Task: estimate the PBEsol result for AlNi₄Ti₂Zn [No. 164] (same cell size and shape as Hf₂Ni₄ZnAl).
Answer: K0 116 GPa

Q: What does Stillinger-Weber (force field) give for CdHg₅S₃Se₃ [No. 156]?
A: The K0 is 59 GPa.

Q: What does r2SCAN give for Al₂Ir₃Ta [No. 123] (under an applied pressure of 5 GPa)?
A: The K0 is 291 GPa.

Task: estimate the r2SCAN result for LuNi₂ Laves phase [No. 227].
Answer: K0 143 GPa

Task: estimate the SevenNet-l3i5 (machine-learned potential) result for Cd₇S₇SeZn [No. 160].
Answer: K0 54 GPa

Q: What does PET-OMat-S (machine-learned potential) give for AgAuPdSn₂ [No. 156]?
A: The K0 is 80 GPa.

Task: estimate the SevenNet-0 (machine-learned potential) result for Mg3Lu4Al [P4/mmm] (on the lattice of Mg3Sc4Al).
Answer: K0 75 GPa

Q: What does PBEsol give for FeIrTi₂ [No. 123]?
A: The K0 is 218 GPa.